DFT results

With DFT (PBE), we obtain for TaWMo2P4 (space group Pmm2) (+1.6% biaxial strain in the (001) plane) a volume of 15.2 Å³ per atom.
Calculations on sigma-phase Ta<sub>2</sub>Al (under 5 GPa) with DFT (PBEsol) yield a volume of 16.2 Å³ per atom.
With r2SCAN meta-GGA, we obtain for In3Ga2AlN6 (space group P3m1) a volume of 13.3 Å³ per atom.
With DFT (PBEsol), we obtain for SnGe (space group I-4m2) a volume of 28.6 Å³ per atom.
With MACE-MPA-0+D3(BJ) (machine-learned potential), we obtain for Li2BiNbO6 (space group R3) (-1% biaxial strain in the (10-10) plane) a volume of 11.2 Å³ per atom.
Calculations on Fe<sub>6</sub>CoPt (space group P4/mmm) with DFT (PBE) yield a volume of 12.3 Å³ per atom.
Calculations on SrZrSe<sub>3</sub> (strontium zirconium selenide) (space group P6<sub>3</sub>/mmc) (under 1 GPa) with PET-OMat-S (machine-learned potential) yield a volume of 27.1 Å³ per atom.
With DFT (PBEsol), we obtain for CoCu (space group R-3m) a volume of 10.9 Å³ per atom.
With WC, we obtain for Si<sub>3</sub>C<sub>5</sub> (space group P-43m) ((001) biaxial strain, ε = -1.5%) a volume of 9.0 Å³ per atom.
Calculations on SiGe (space group P3m1) (+1.5% axial strain in the [0001] direction) with Tersoff (force field) yield a volume of 21.5 Å³ per atom.
With MACE-MPA-0 (machine-learned potential), we obtain for YLuO3 (space group Pm-3m) a volume of 14.8 Å³ per atom.
Calculations on SnGeSb4Te8 (space group R-3m) with DFT-LDA yield a volume of 30.5 Å³ per atom.
Calculations on Mn<sub>2</sub>SbAs (space group P-6m2) with DFT (PBEsol) yield a volume of 16.9 Å³ per atom.
With AM05, we obtain for HfTiVN<sub>3</sub> (space group P3m1) ((10-10) biaxial strain, ε = -0.8%) a volume of 9.7 Å³ per atom.
With DFT (PBE), we obtain for SiGe7 (space group I-42m) a volume of 23.5 Å³ per atom.
With SevenNet-l3i5 (machine-learned potential), we obtain for CSi<sub>2</sub> (space group Imm2) a volume of 13.2 Å³ per atom.